DFT results

## Ge(100)-(2×1) slab with one OH at the same end of every dimer in a row and one H at the opposite end, surface Ge atom (bonded to O and 2 Ge, and to O of the adsorbate; 1.6 Å below the adsorbate-free surface's top heavy atom) beside reacted O2 (inserted into a surface Ge-Ge bond), coverage 0.78 per nm²
r2SCAN+rVV10 results
remark: other products may be lower
bond length Ge-O: 1.79 Å
shortest bond length Ge-Ge: 2.43 Å
longest bond length Ge-Ge: 2.44 Å
bond length Ge-O (to the adsorbate): 1.82 Å